{"formula": "clean Si(001)-(2×1) under −1.5% biaxial strain", "case": "reaction PH3(g) → PH2* + H* (dissociative adsorption) at the two atoms of one dimer (bare Si and bare Si), 2.29 nm² cell", "xc": "rev-vdW-DF2//r2SCAN+rVV10", "remark": "r2SCAN+rVV10 missed its lab check on barriers", "Ea from the adsorbed state [eV]": 0.72, "saddle-point energy relative to the separated reactants [eV]": -0.42, "reverse barrier [eV]": 1.69}